Simulation summary

the gas-phase abstraction Pt(CH3)2(cod) + CH3 → Pt(cyclo[CH2CH2CHCHCH2CHCHCH])(CH3)2 + CH4, cod: 1,5-cyclooctadiene
functional: transition-state theory with Eckart tunneling on r²SCAN-D4//ωB97X-D3(BJ)
remark: not checked against measurements
log10(k∞/cm³ molecule⁻¹ s⁻¹) at 100 °C: -14.7
log10(k∞/cm³ molecule⁻¹ s⁻¹) at 200 °C: -14.4
log10(k∞/cm³ molecule⁻¹ s⁻¹) at 300 °C: -14.2
log10(k∞/cm³ molecule⁻¹ s⁻¹) at 400 °C: -13.9

gas-phase reaction HfI4 + Si(CH3)(OSiH3)3 → Hf(CH3)I3 + SiI(OSiH3)3, second reactant: a molecular model of a methyl; surface modeled: a low-k organosilicate
functional: transition-state theory with Eckart tunneling on PW6B95-D3(BJ)//ωB97X-D3(BJ)
remark: not checked against measurements; another of the model's groups binds in the highest saddle, which may lie too low
log10(k∞/cm³ molecule⁻¹ s⁻¹) at 100 °C: -33.7
log10(k∞/cm³ molecule⁻¹ s⁻¹) at 200 °C: -30.1
log10(k∞/cm³ molecule⁻¹ s⁻¹) at 300 °C: -27.7
log10(k∞/cm³ molecule⁻¹ s⁻¹) at 400 °C: -25.9

gas-phase reaction Si(OCH3)3(CH2CH2CH3) + HOSiH2OSiH2OH → Si(OCH3)2(CH2CH2CH3)(OSiH2OSiH2OH) + CH3OH, second reactant: a molecular model of a pair of neighbouring silanols; surface modeled: silica
functional: transition-state theory with Eckart tunneling on ωB97M-V//ωB97X-D3(BJ)
remark: not checked against measurements; a proton relay through the neighboring OH wasn't searched, and can be far lower
log10(k∞/cm³ molecule⁻¹ s⁻¹) at 100 °C: -25.4
log10(k∞/cm³ molecule⁻¹ s⁻¹) at 200 °C: -23.7
log10(k∞/cm³ molecule⁻¹ s⁻¹) at 300 °C: -22.6
log10(k∞/cm³ molecule⁻¹ s⁻¹) at 400 °C: -21.8

gas-phase ligand exchange between TiF4 and SiH2Cl2 to form TiClF3 and SiH2ClF
functional: transition-state theory with Eckart tunneling on r²SCAN-D4//ωB97X-D3(BJ)
remark: not checked against measurements
log10(k∞/cm³ molecule⁻¹ s⁻¹) at 100 °C: -22.5
log10(k∞/cm³ molecule⁻¹ s⁻¹) at 200 °C: -20.8
log10(k∞/cm³ molecule⁻¹ s⁻¹) at 300 °C: -19.6
log10(k∞/cm³ molecule⁻¹ s⁻¹) at 400 °C: -18.8

gas-phase reaction Hf(CH3)2Cp2 + cyclo[OSiH2OSiH2OSiH2OSiH2] → Hf(OSiH2OSiH2OSiH2OSiH2CH3)(CH3)Cp2, second reactant: a molecular model of a siloxane ring of four Si; surface modeled: silica
functional: transition-state theory with Eckart tunneling on ωB97M-V//ωB97X-D3(BJ)
remark: not checked against measurements
log10(k∞/cm³ molecule⁻¹ s⁻¹) at 100 °C: -28.2
log10(k∞/cm³ molecule⁻¹ s⁻¹) at 200 °C: -26.1
log10(k∞/cm³ molecule⁻¹ s⁻¹) at 300 °C: -24.7
log10(k∞/cm³ molecule⁻¹ s⁻¹) at 400 °C: -23.6

gas-phase reaction between WOCl4 and N2H4 yielding the addition product W(NH2NH)(OH)Cl4
functional: transition-state theory with Eckart tunneling on ωB97M-V//ωB97X-D3(BJ)
remark: not checked against measurements; may be far slower at low pressure
log10(k∞/cm³ molecule⁻¹ s⁻¹) at 100 °C: -20.5
log10(k∞/cm³ molecule⁻¹ s⁻¹) at 200 °C: -19.6
log10(k∞/cm³ molecule⁻¹ s⁻¹) at 300 °C: -18.8
log10(k∞/cm³ molecule⁻¹ s⁻¹) at 400 °C: -18.2

gas-phase reaction MoOF4 + cyclo[CH2SiH2CH2SiH2] → MoO(CH2SiH2CH2SiH2F)F3, second reactant: a molecular model of a carbosilane ring of two Si; surface modeled: a low-k organosilicate
functional: transition-state theory with Eckart tunneling on ωB97M-V//ωB97X-D3(BJ) (ωB97X-V for some structures)
remark: not checked against measurements
log10(k∞/cm³ molecule⁻¹ s⁻¹) at 100 °C: -26.9
log10(k∞/cm³ molecule⁻¹ s⁻¹) at 200 °C: -24.2
log10(k∞/cm³ molecule⁻¹ s⁻¹) at 300 °C: -22.5
log10(k∞/cm³ molecule⁻¹ s⁻¹) at 400 °C: -21.2

gas-phase protolysis Ti(N(CH3)2)4 + CH3OH → Ti(N(CH3)2)3(CH3O) + HN(CH3)2
functional: transition-state theory with Eckart tunneling on ωB97M-V//ωB97X-D3(BJ)
remark: this method missed its lab check on rates; overstated, as the saddle lies below the reactants
log10(k∞/cm³ molecule⁻¹ s⁻¹) at 100 °C: -15.1
log10(k∞/cm³ molecule⁻¹ s⁻¹) at 200 °C: -15.0
log10(k∞/cm³ molecule⁻¹ s⁻¹) at 300 °C: -15.0
log10(k∞/cm³ molecule⁻¹ s⁻¹) at 400 °C: -14.9

gas-phase abstraction Pt(MeCp)(CH3)3 + H → Pt(MeCp)(CH2)(CH3)2 + H2
functional: transition-state theory with Eckart tunneling on ωB97M-V//ωB97X-D3(BJ)
remark: not checked against measurements
log10(k∞/cm³ molecule⁻¹ s⁻¹) at 100 °C: -15.1
log10(k∞/cm³ molecule⁻¹ s⁻¹) at 200 °C: -14.3
log10(k∞/cm³ molecule⁻¹ s⁻¹) at 300 °C: -13.7
log10(k∞/cm³ molecule⁻¹ s⁻¹) at 400 °C: -13.3

exchange reaction Ir(acac)(CO)2 (g) + SiH2Cl2 (g) → IrCl(CO)2 (g) + SiH2ClOC(CH3)(CHC(CH3)(O)) (g), acac: acetylacetonate
functional: transition-state theory with Eckart tunneling on r²SCAN-D4//ωB97X-D3(BJ)
remark: not checked against measurements
log10(k∞/cm³ molecule⁻¹ s⁻¹) at 100 °C: -27.8
log10(k∞/cm³ molecule⁻¹ s⁻¹) at 200 °C: -25.1
log10(k∞/cm³ molecule⁻¹ s⁻¹) at 300 °C: -23.4
log10(k∞/cm³ molecule⁻¹ s⁻¹) at 400 °C: -22.1

gas-phase reaction between MoO2Cl2 and H2 yielding the addition product MoH(O)(OH)Cl2
functional: transition-state theory with Eckart tunneling on CCSD(T)//ωB97X-D3(BJ)
remark: not checked against measurements; may be far slower at low pressure; its basis overbinds saddles with such heavy atoms, so the barrier is probably too low
log10(k∞/cm³ molecule⁻¹ s⁻¹) at 100 °C: -36.3
log10(k∞/cm³ molecule⁻¹ s⁻¹) at 200 °C: -31.4
log10(k∞/cm³ molecule⁻¹ s⁻¹) at 300 °C: -28.1
log10(k∞/cm³ molecule⁻¹ s⁻¹) at 400 °C: -25.7

gas-phase reaction Hf(CH3O)(MeCp)2(CH3) + Si(NH2)4 → Hf(MeCp)2(CH3)(NH2) + Si(NH2)3(OCH3), second reactant: a molecular model of an amino group; surface modeled: silicon nitride
functional: transition-state theory with Eckart tunneling on PW6B95-D3(BJ)//ωB97X-D3(BJ)
remark: not checked against measurements
log10(k∞/cm³ molecule⁻¹ s⁻¹) at 100 °C: -21.7
log10(k∞/cm³ molecule⁻¹ s⁻¹) at 200 °C: -20.7
log10(k∞/cm³ molecule⁻¹ s⁻¹) at 300 °C: -19.9
log10(k∞/cm³ molecule⁻¹ s⁻¹) at 400 °C: -19.4

the gas-phase abstraction Ir(EtCp)(cod) + OH → Ir(cyclo[C(CH2CH2)CHCHCHCH])(cod) + H2O, cod: 1,5-cyclooctadiene
functional: transition-state theory with Eckart tunneling on PBE0-D3(BJ)//ωB97X-D3(BJ)
remark: not checked against measurements; overstated, as the saddle lies below the reactants
log10(k∞/cm³ molecule⁻¹ s⁻¹) at 100 °C: -10.3
log10(k∞/cm³ molecule⁻¹ s⁻¹) at 200 °C: -10.9
log10(k∞/cm³ molecule⁻¹ s⁻¹) at 300 °C: -11.3
log10(k∞/cm³ molecule⁻¹ s⁻¹) at 400 °C: -11.6

the gas-phase ligand exchange WF6 + SiH2Cl2 → WClF5 + SiH2ClF
functional: transition-state theory with Eckart tunneling on PW6B95-D3(BJ)//ωB97X-D3(BJ)
remark: not checked against measurements
log10(k∞/cm³ molecule⁻¹ s⁻¹) at 100 °C: -30.8
log10(k∞/cm³ molecule⁻¹ s⁻¹) at 200 °C: -27.4
log10(k∞/cm³ molecule⁻¹ s⁻¹) at 300 °C: -25.1
log10(k∞/cm³ molecule⁻¹ s⁻¹) at 400 °C: -23.5

gas-phase reaction SiCl3(CH2CH2CH3) + cyclo[OSiH2OSiH2OSiH2OSiH2] → SiCl2(CH2CH2CH3)(OSiH2OSiH2OSiH2OSiH2Cl), second reactant: a molecular model of a siloxane ring of four Si; surface modeled: silica
functional: transition-state theory with Eckart tunneling on PW6B95-D3(BJ)//ωB97X-D3(BJ)
remark: not checked against measurements; part of the path wasn't followed, so the barrier may be higher
log10(k∞/cm³ molecule⁻¹ s⁻¹) at 100 °C: -31.0
log10(k∞/cm³ molecule⁻¹ s⁻¹) at 200 °C: -28.0
log10(k∞/cm³ molecule⁻¹ s⁻¹) at 300 °C: -26.0
log10(k∞/cm³ molecule⁻¹ s⁻¹) at 400 °C: -24.5

gas-phase ligand exchange MoH2Cp2 + Al(CH3)3 → MoH(CH3)Cp2 + AlH(CH3)2
functional: transition-state theory with Eckart tunneling on r²SCAN-D4//ωB97X-D3(BJ)
remark: not checked against measurements
log10(k∞/cm³ molecule⁻¹ s⁻¹) at 100 °C: -34.9
log10(k∞/cm³ molecule⁻¹ s⁻¹) at 200 °C: -30.8
log10(k∞/cm³ molecule⁻¹ s⁻¹) at 300 °C: -28.1
log10(k∞/cm³ molecule⁻¹ s⁻¹) at 400 °C: -26.2

gas-phase reaction Si(CH3)3(N(CH3)2) + Si(OH)(NH2)3 → Si(CH3)3(OSi(NH2)3) + HN(CH3)2, second reactant: a molecular model of a silanol on nitride; surface modeled: silicon nitride
functional: transition-state theory with Eckart tunneling on PW6B95-D3(BJ)//ωB97X-D3(BJ)
remark: not checked against measurements
log10(k∞/cm³ molecule⁻¹ s⁻¹) at 100 °C: -25.1
log10(k∞/cm³ molecule⁻¹ s⁻¹) at 200 °C: -23.4
log10(k∞/cm³ molecule⁻¹ s⁻¹) at 300 °C: -22.3
log10(k∞/cm³ molecule⁻¹ s⁻¹) at 400 °C: -21.6

gas-phase abstraction Rh(EtCp)(chd) + H → Rh(cyclo[C(CHCH3)CHCHCHCH])(chd) + H2, chd: 1,3-cyclohexadiene
functional: transition-state theory with Eckart tunneling on PW6B95-D3(BJ)//ωB97X-D3(BJ)
remark: not checked against measurements
log10(k∞/cm³ molecule⁻¹ s⁻¹) at 100 °C: -11.5
log10(k∞/cm³ molecule⁻¹ s⁻¹) at 200 °C: -11.3
log10(k∞/cm³ molecule⁻¹ s⁻¹) at 300 °C: -11.1
log10(k∞/cm³ molecule⁻¹ s⁻¹) at 400 °C: -10.9

gas-phase ligand exchange between MoI4 and SiH2Cl2 to form MoClI3 and SiH2ClI
functional: transition-state theory with Eckart tunneling on PW6B95-D3(BJ)//ωB97X-D3(BJ)
remark: not checked against measurements
log10(k∞/cm³ molecule⁻¹ s⁻¹) at 100 °C: -25.4
log10(k∞/cm³ molecule⁻¹ s⁻¹) at 200 °C: -23.1
log10(k∞/cm³ molecule⁻¹ s⁻¹) at 300 °C: -21.6
log10(k∞/cm³ molecule⁻¹ s⁻¹) at 400 °C: -20.5

gas-phase reaction HfI4 + SiH3OH → Hf(OSiH3)I3 + HI, second reactant: a molecular model of a lone silanol, in its smallest model; surface modeled: silica
functional: transition-state theory with Eckart tunneling on CCSD(T)//ωB97X-D3(BJ)
remark: not checked against measurements; its basis overbinds saddles with such heavy atoms, so the barrier is probably too low
log10(k∞/cm³ molecule⁻¹ s⁻¹) at 100 °C: -14.1
log10(k∞/cm³ molecule⁻¹ s⁻¹) at 200 °C: -14.1
log10(k∞/cm³ molecule⁻¹ s⁻¹) at 300 °C: -14.1
log10(k∞/cm³ molecule⁻¹ s⁻¹) at 400 °C: -14.1

HfI4 + N2H4 → Hf(NH2NH)I3 + HI (gas-phase protonolysis)
functional: transition-state theory with Eckart tunneling on ωB97M-V//ωB97X-D3(BJ)
remark: this method missed its lab check on rates
log10(k∞/cm³ molecule⁻¹ s⁻¹) at 100 °C: -13.0
log10(k∞/cm³ molecule⁻¹ s⁻¹) at 200 °C: -13.1
log10(k∞/cm³ molecule⁻¹ s⁻¹) at 300 °C: -13.2
log10(k∞/cm³ molecule⁻¹ s⁻¹) at 400 °C: -13.2

gas-phase silylation Ru(CH3)Cp(CO)2 + SiH4 → Ru(SiH3)Cp(CO)2 + CH4
functional: transition-state theory with Eckart tunneling on r²SCAN-D4//ωB97X-D3(BJ)
remark: not checked against measurements; part of the path wasn't followed, so the barrier may be higher
log10(k∞/cm³ molecule⁻¹ s⁻¹) at 100 °C: -32.0
log10(k∞/cm³ molecule⁻¹ s⁻¹) at 200 °C: -27.9
log10(k∞/cm³ molecule⁻¹ s⁻¹) at 300 °C: -25.2
log10(k∞/cm³ molecule⁻¹ s⁻¹) at 400 °C: -23.3

gas-phase ligand exchange between WOCl4 and Si2H6 to form WH(O)Cl3 and SiH3SiH2Cl
functional: transition-state theory with Eckart tunneling on r²SCAN-D4//ωB97X-D3(BJ)
remark: not checked against measurements; part of the path wasn't followed, so the barrier may be higher
log10(k∞/cm³ molecule⁻¹ s⁻¹) at 100 °C: -26.2
log10(k∞/cm³ molecule⁻¹ s⁻¹) at 200 °C: -23.7
log10(k∞/cm³ molecule⁻¹ s⁻¹) at 300 °C: -22.1
log10(k∞/cm³ molecule⁻¹ s⁻¹) at 400 °C: -20.9

the gas-phase addition CrO2Cl2 + H2O → CrO(OH)2Cl2
functional: transition-state theory with Eckart tunneling on ωB97M-V//ωB97X-D3(BJ)
remark: not checked against measurements; may be far slower at low pressure
log10(k∞/cm³ molecule⁻¹ s⁻¹) at 100 °C: -33.3
log10(k∞/cm³ molecule⁻¹ s⁻¹) at 200 °C: -29.2
log10(k∞/cm³ molecule⁻¹ s⁻¹) at 300 °C: -26.5
log10(k∞/cm³ molecule⁻¹ s⁻¹) at 400 °C: -24.5